First-principles data

When an Al_N center in wurtzite AlN (space group P6_3mc, #186) (μ_tot(q = -1) = 1 μB, μ_tot(q = -2) = 0 μB) is calculated with DD-r2SCAN, the (2−/−) charge transition level above the VBM is 5.28 eV and the (2−/−) charge transition level below the CBM is 1.37 eV.
When a Pb_Ta center in ferroelectric LiTaO3 (space group R3c, #161) is calculated with r2SCAN with HSE06 band edges (remark: spin-orbit coupling matters here, and is left out; a charge may not be stable; the host's gap is unsure; the carriers probably lie mostly on the host's atoms; this method missed its lab check), the (−/3+) charge transition level above the VBM is 1.12 eV and the (−/3+) charge transition level below the CBM is 4.31 eV.
When Na on Al's site in α-Al2O3 (space group R-3c) (net spin 2 μB at charge 0 and 1 μB at charge -1) is calculated with DD-r2SCAN, the (−/0) charge transition level above the VBM is 2.16 eV and the (−/0) charge transition level below the CBM is 7.99 eV.
We ran DD-r2SCAN on B_Ga–Vac_As in zinc-blende GaAs (overall spin moment 1 μB when the defect charge is 0, 0 μB when it is -1, metastable arrangement when it is 0) (remark: the same atoms are lower as another defect; the pair isn't bound at some charges) and found that its (−/0) charge transition level above the VBM is 0.93 eV and its (−/0) charge transition level below the CBM is 0.42 eV.
We ran HSE06 hybrid DFT on an Au_C center in diamond (C) (μ_tot(q = 0) = 3 μB, μ_tot(q = -1) = 2 μB) and found that its (−/0) charge transition level above the VBM is 3.45 eV and its (−/0) charge transition level below the CBM is 1.85 eV.
We ran G₀W₀@r2SCAN + r2SCAN relaxation energies on interstitial Pt in GaAl7N8 (space group Cm) (an ordered alloy) (remark: a lower state may be missing; spin-orbit coupling matters here, and is left out; less sure for a partly filled d or f shell; the host's gap may be too narrow; not converged with the cell's size; not checked against measurements) and found that its (2−/−) charge transition level above the VBM is 5.02 eV.
When a Cr_i center in cubic Dy2O3 is calculated with DD-RSH-CAM (remark: a lower state may be missing; less sure for a partly filled d or f shell; the host's gap may be too wide; this method missed its lab check), the (0/+) charge transition level above the VBM is 6.06 eV and the (0/+) charge transition level below the CBM is 0.67 eV.
We ran r2SCAN meta-GGA on Be_Ga–Vac_As in CuAu-type InGaAs2 (ordered alloy, lowest-energy configuration for each charge state) (remark: one charge would lose its carrier to a band; not checked against measurements) and found that its (0/2+) charge transition level above the VBM is -0.21 eV, its dε(+2/0)/dP, referenced to the VBM is -108 meV/GPa and its pressure coefficient of the (+2/0) transition level relative to the conduction band, as depth below the CBM is 204 meV/GPa.
We ran DD-r2SCAN on Mg_Hf–Vac_O in monoclinic HfO2 (space group P2_1/c, #14) (4-fold Hf-coordinated O site, mean distance 2.20 Å, total magnetic moment 1 μB for q = -1 and 0 μB for q = -2, metastable configuration for q = -1) and found that its (2−/−) charge transition level above the VBM is 4.83 eV and its (2−/−) charge transition level below the CBM is 1.75 eV.
When interstitial Ta in ScAl7N8 (space group Cm) (an ordered alloy) is calculated with r2SCAN with HSE06 band edges (remark: a lower state may be missing; not converged with the cell's size; spin-orbit coupling matters here, and is left out; less sure for a partly filled d or f shell; the host's gap may be too narrow), the (0/+) charge transition level above the VBM is 3.83 eV, the (0/+) charge transition level below the CBM is 1.52 eV, the (−/0) charge transition level above the VBM is 4.47 eV and the (−/0) charge transition level below the CBM is 0.87 eV.
When Vac_O–Vac_Zr in HfZrO4 (space group Pc, #7) (O position, neighbour shell 1 Hf + 2 Zr averaging 2.11 Å, spin moment 1 μB at q = -1, 0 μB at q = -2) is calculated with r2SCAN meta-GGA (remark: one charge is never the lowest (negative U); this method missed its lab check), the (2−/−) charge transition level above the VBM is 0.67 eV and the (2−/−) charge transition level below the CBM is 3.79 eV.
When a Cu_i center in orthorhombic MoO3 is calculated with r2SCAN+rVV10 with HSE06 band edges (remark: a lower state may be missing; less sure for a partly filled d or f shell; may be too deep; the host's gap is unsure; only probably shallow), the (0/+) charge transition level above the VBM is 3.15 eV and the (0/+) charge transition level below the CBM is 0.10 eV.